{"compound": "Ni3In2", "space_group": "P63/mmc", "method": "hybrid DFT (HSE06)", "electronic density of states near the Fermi level (within about 0.4 eV) [states/eV per atom]": 0.293}
{"compound": "BaSrCdPBi", "space_group": "Cmc21", "method": "PET-OMat-S (machine-learned potential)", "modulus of rigidity (Hill average) [GPa]": 19.65, "Hill-averaged Young's modulus [GPa]": 49.34, "Poisson's ratio ν_H in the Hill approximation": 0.256, "isotropic aggregate V_P [km/s]": 3.231, "polycrystalline transverse sound velocity [km/s]": 1.851, "Debye characteristic temperature from elastic data [K]": 190.0}
{"compound": "K₄RhO₅", "space_group": "I4, tetragonal", "system": "iron substitutional on rhodium (FeRh), 1 out of 4", "method": "HSE12", "calculated largest eigenvalue gap in the neighborhood of the Fermi level [eV]": 1.783, "calculated HOMO-LUMO energy gap ΔE_HL [eV]": 1.783, "net spin magnetisation per cell [μ_B]": 13, "highest spin moment of any atom [μ_B]": 2.593}
{"compound": "ScNiP", "space_group": "Pnma, orthorhombic", "system": "(010) face, film thickness 3.7 Å", "method": "vdW-DF3-opt2", "electronic density of states near the Fermi level (within about 0.2 eV) [states/eV per atom]": 0.701}
{"compound": "Fe₃Co₂Pd", "space_group": "P4/mmm, tetragonal", "method": "DFT (r2SCAN)", "magnetization M [μB/atom]": 2.18}
{"compound": "HfIrGe", "space_group": "P63mc", "system": "neutral Hf-on-Ge antisite, 36-atom cell, from the pure elements", "method": "DFT (r2SCAN)", "formation energy E_f [eV]": 0.79}
{"compound": "Sc₃HfPt₁₂", "space_group": "P4/mmm, tetragonal", "method": "LAK", "electronic density of states near the Fermi level (within about 0.4 eV) [states/eV per atom]": 0.517}
{"compound": "Na₂AgPO₄", "space_group": "I-42m, tetragonal", "method": "DFT (r2SCAN)", "calculated largest eigenvalue gap in the neighborhood of the Fermi level [eV]": 2.120, "calculated HOMO-LUMO energy gap ΔE_HL [eV]": 2.120}